* ordered Hf0.5Zr0.5O2 (space group Pc, no. 7), H_i-La_Zr, polar orthorhombic phase, Hf and Zr in alternate (001) planes, charge +1, spin 1/2, about C1 symmetry, nucleus: Zr with 7 O at 2.02 to 2.27 Å, 2.12 Å from the atom with the most spin: r2SCAN on HSE06 geometries (remark: a lower, rearranged state exists; the isotropic part is numerically unsure by about 3 MHz; the isotropic part lacks core polarization; in a test radical the isotropic part was over 25% off the all-electron value) isotropic hyperfine parameter a for zirconium-91 12.8 MHz